DFT results

With r2SCAN, we obtain for rhombohedral Ge<sub>5</sub>O(AsO<sub>4</sub>)<sub>6</sub> (space group R-3) an energy of formation of -1.5 eV/atom.

With r2SCAN, we obtain for monoclinic Ba<sub>4</sub>Sr<sub>4</sub>Y<sub>4</sub>Al<sub>3</sub>SiO<sub>17</sub>N<sub>2</sub>F (space group Cm) an energy of formation of -3.2 eV/atom.

Calculations on SrTa2O6 (space group Fm-3m) with HSE06 yield an energy of formation of -3.1 eV/atom.

Calculations on τ-Sc<sub>2</sub>Ni<sub>21</sub>B<sub>6</sub> with r2SCAN yield an energy of formation of -0.4 eV/atom.

With r2SCAN+rVV10, we obtain for AlTaWO6 (space group Cmmm) an energy of formation of -2.8 eV/atom.

In experiments on VB2 (P6/mmm), the formation enthalpy is -48.7 kcal/mol, or -0.704 eV/atom (298 K). With r2SCAN, we obtain for VB2 (space group C2/m) an energy of formation of -0.7 eV/atom.

Calculations on monoclinic Li<sub>5</sub>CuSi<sub>3</sub>O<sub>9</sub> (space group P2<sub>1</sub>) with r2SCAN yield an energy of formation of -2.5 eV/atom.

With r2SCAN+rVV10, we obtain for rhombohedral InBS<sub>3</sub> (space group R-3c) an energy of formation of -0.6 eV/atom.

Calculations on orthorhombic Mg<sub>3</sub>WN<sub>4</sub> (space group Pmn2<sub>1</sub>) with r2SCAN+rVV10 yield an energy of formation of -1.1 eV/atom.

With r2SCAN, we obtain for orthorhombic Sc<sub>4</sub>NiSi<sub>8</sub> (space group Pmm2) an energy of formation of -0.6 eV/atom.

Calculations on triclinic Ti<sub>8</sub>C<sub>3</sub>N<sub>4</sub> (space group P1) with r2SCAN yield an energy of formation of -1.5 eV/atom.

With r2SCAN, we obtain for rhombohedral Pt<sub>2</sub>Au<sub>3</sub> (space group R-3m) an energy of formation of 0.0 eV/atom.

Calculations on YRh2Si (space group P63/mmc) with r2SCAN yield an energy of formation of -1.1 eV/atom.

With r2SCAN, we obtain for orthorhombic barium zinc fluoride (space group Cmc2<sub>1</sub>) an energy of formation of -3.4 eV/atom.

Calculations on LaSnTaO6 (space group Pna21) with r2SCAN yield an energy of formation of -3.0 eV/atom.

Calculations on monoclinic Li<sub>2</sub>CdSnS<sub>4</sub> (space group C2) with r2SCAN+rVV10 yield an energy of formation of -1.0 eV/atom.

With r2SCAN+D4, we obtain for rhombohedral Bi<sub>2</sub>Sb<sub>2</sub>Te<sub>7</sub> (space group R-3m) an energy of formation of -0.1 eV/atom.

Calculations on rhombohedral Y<sub>12</sub>Hf<sub>15</sub>N<sub>28</sub> (space group R3m) with r2SCAN yield an energy of formation of -1.9 eV/atom.

With HSE06+D3, we obtain for Li2CdSiTe4 (space group C2/m) an energy of formation of -0.5 eV/atom.

Calculations on orthorhombic CaSc<sub>3</sub>O<sub>5</sub> (space group Cmcm) with r2SCAN yield an energy of formation of -3.6 eV/atom.

Calculations on CsAg4Sb2 (space group R-3m) with r2SCAN+rVV10 yield an energy of formation of -0.2 eV/atom.

With r2SCAN, we obtain for orthorhombic MnBe<sub>2</sub>P<sub>2</sub> (space group Pnnm) an energy of formation of -0.4 eV/atom.

Calculations on tetragonal LaIrPO (space group P4/nmm) with r2SCAN yield an energy of formation of -2.2 eV/atom.

Calculations on cubic AcTe (space group Fm-3m) with r2SCAN+rVV10 yield an energy of formation of -1.8 eV/atom.